Simulation summary

We ran PBEsol+DMFT on ordered SrCuCrTe0.5S2.5 (Pm) (lattice fixed to that of Ba2Cu2Cr2TeS5) and found that its largest long-lived d-shell local moment in the paramagnetic state is 3.260 μB and its maximum instantaneous local moment of a d shell is 3.454 μB.
When In2Ga2ZnCuO8 (Pm) (+2% [010] uniaxial strain, lateral dimensions fixed) is calculated with PBEsol+DMFT, the largest long-lived d-shell local moment in the paramagnetic state is 0.932 μB and the maximum instantaneous local moment of a d shell is 0.969 μB.
When MnCo2In3 (P4/mmm) is calculated with PBEsol+DMFT, the largest long-lived d-shell local moment in the paramagnetic state is 3.153 μB and the maximum instantaneous local moment of a d shell is 3.377 μB.
When ordered W0.5Mo0.5S1.25Te0.75 (P3m1) is calculated with PBEsol+DMFT, the largest long-lived d-shell local moment in the paramagnetic state is 0.062 μB and the maximum instantaneous local moment of a d shell is 1.759 μB.
We ran PBEsol+DMFT on BaSrCrSnO6 (F-43m) (under biaxial strain of -3% in the (001) plane) and found that its largest long-lived d-shell local moment in the paramagnetic state is 1.967 μB and its maximum instantaneous local moment of a d shell is 2.302 μB.
We ran PBEsol+DMFT on MnFe15 (Pm-3m) and found that its largest long-lived d-shell local moment in the paramagnetic state is 1.964 μB and its maximum instantaneous local moment of a d shell is 2.699 μB.
We ran PBEsol+DMFT on Sr2RhZn (R3m) and found that its largest long-lived d-shell local moment in the paramagnetic state is 0.037 μB, its maximum instantaneous local moment of a d shell is 0.901 μB and its quasi-particle mass in units of the bare band mass is 1.026.
When NiAgAu2In2 (P3m1) is calculated with PBEsol+DMFT, the largest long-lived d-shell local moment in the paramagnetic state is 0.060 μB, the maximum instantaneous local moment of a d shell is 0.942 μB and the quasi-particle mass in units of the bare band mass is 1.224.
When Sc3Ni2Zn (P4/mmm) is calculated with PBEsol+DMFT, the largest long-lived d-shell local moment in the paramagnetic state is 0.066 μB, the maximum instantaneous local moment of a d shell is 1.017 μB and the quasi-particle mass in units of the bare band mass is 1.111.
We ran PBEsol+DMFT on MnN (manganese mononitride) (I4/mmm) and found that its largest long-lived d-shell local moment in the paramagnetic state is 3.287 μB and its maximum instantaneous local moment of a d shell is 3.540 μB.
When Mn2Pt2PdNi (P4mm) is calculated with PBEsol+DMFT, the largest long-lived d-shell local moment in the paramagnetic state is 3.905 μB and the maximum instantaneous local moment of a d shell is 4.010 μB.
We ran PBEsol+DMFT on Fe3Pt12Al (P4/mmm) (under biaxial strain of +0.75% in the (001) plane) and found that its largest long-lived d-shell local moment in the paramagnetic state is 2.878 μB and its maximum instantaneous local moment of a d shell is 3.020 μB.
When Nb2Co8NiGa (P3m1) is calculated with PBEsol+DMFT, the largest long-lived d-shell local moment in the paramagnetic state is 0.645 μB, the maximum instantaneous local moment of a d shell is 1.743 μB and the quasi-particle mass in units of the bare band mass is 1.629.
When δ-Al3Ni2 (P-3m1) (+1.5% shear strain between [1-100] and [0001]) is calculated with PBEsol+DMFT, the largest long-lived d-shell local moment in the paramagnetic state is 0.032 μB, the maximum instantaneous local moment of a d shell is 0.938 μB and the quasi-particle mass in units of the bare band mass is 1.100.
We ran PBEsol+DMFT on Li2MnCl4 (I-42m) (under biaxial strain of +2.4% in the (001) plane) and found that its largest long-lived d-shell local moment in the paramagnetic state is 4.840 μB and its maximum instantaneous local moment of a d shell is 4.856 μB.
When ZnNi3O4 (Pm-3n) is calculated with PBEsol+DMFT, the largest long-lived d-shell local moment in the paramagnetic state is 1.292 μB, the maximum instantaneous local moment of a d shell is 1.612 μB and the quasi-particle mass in units of the bare band mass is 7.760.
When PbNiBiF (P4/nmm) is calculated with PBEsol+DMFT, the largest long-lived d-shell local moment in the paramagnetic state is 0.135 μB, the maximum instantaneous local moment of a d shell is 0.978 μB and the quasi-particle mass in units of the bare band mass is 1.420.
When MnNi5 (Cmmm) is calculated with PBEsol+DMFT, the largest long-lived d-shell local moment in the paramagnetic state is 3.369 μB and the maximum instantaneous local moment of a d shell is 3.566 μB.
When Y5NiSe4 (I4/m) (under biaxial strain of +2.4% in the (001) plane) is calculated with PBEsol+DMFT, the largest long-lived d-shell local moment in the paramagnetic state is 0.030 μB, the maximum instantaneous local moment of a d shell is 1.037 μB and the quasi-particle mass in units of the bare band mass is 1.021.
We ran PBEsol+DMFT on Ti2WFe3 (P4/mmm) and found that its largest long-lived d-shell local moment in the paramagnetic state is 0.838 μB, its maximum instantaneous local moment of a d shell is 1.876 μB and its quasi-particle mass in units of the bare band mass is 2.020.
We ran PBEsol+DMFT on MoGa (R-3m) and found that its largest long-lived d-shell local moment in the paramagnetic state is 0.138 μB, its maximum instantaneous local moment of a d shell is 1.754 μB and its quasi-particle mass in units of the bare band mass is 1.136.
When VRh6In (P4/mmm) is calculated with PBEsol+DMFT, the largest long-lived d-shell local moment in the paramagnetic state is 0.158 μB, the maximum instantaneous local moment of a d shell is 1.831 μB and the quasi-particle mass in units of the bare band mass is 1.194.
We ran PBEsol+DMFT on HfPd8 (I4/mmm) and found that its largest long-lived d-shell local moment in the paramagnetic state is 0.045 μB, its maximum instantaneous local moment of a d shell is 0.703 μB and its quasi-particle mass in units of the bare band mass is 1.082.
We ran PBEsol+DMFT on FeNi2Ga (P4/mmm) and found that its largest long-lived d-shell local moment in the paramagnetic state is 2.105 μB and its maximum instantaneous local moment of a d shell is 2.445 μB.